First-principles data

amorphous InGaZnO4 of low density (5.24 g/cm³), O atom (neighbours Ga at 1.86 Å (which has 3 O), Ga at 1.88 Å (4 O), In at 2.24 Å (6 O); 3.08 Å from the defect) at an O vacancy (charge +1; the missing O was bonded to 1 Ga and 2 Zn; nearest metals Ga at 1.9 Å, Zn at 2.3 Å, Zn at 2.3 Å, Zn at 3.1 Å and In at 3.7 Å) by HSE06 on r2SCAN geometries (remark: a learned potential made the glass; this form is never the stable one in HSE06) => atomic s spin population ρ_s in the PAW sphere 0.010 electrons, p-orbital spin population in the atom's PAW sphere 0.041 electrons